DFT results

crystal & symmetry & case & functional & ZPL position for hole capture by a center of charge 0 [eV] & relaxation energy for hole capture in charge state 0 [eV] & average vibrational quantum for hole capture by a center of charge 0 [meV] & lower bound on the HR factor for hole capture at charge 0 & crossing-point barrier for nonradiative multiphonon hole capture by the center in charge state 0 [eV] & free-to-bound emission peak (radiative hole capture, initial q = 0) [eV] \\
\hline
Pb$_{3}$GeO$_{5}$ & P2$_{1}$ & bismuth incorporated on the lead sublattice (Bi$_{Pb}$), Wyckoff site 2a, x = 0.48, y = 0.25, z = 0.05 & r2SCAN with HSE06 band edges & 2.87 & 1.36 & 37 & 36.5 & 0.42 & 1.51 \\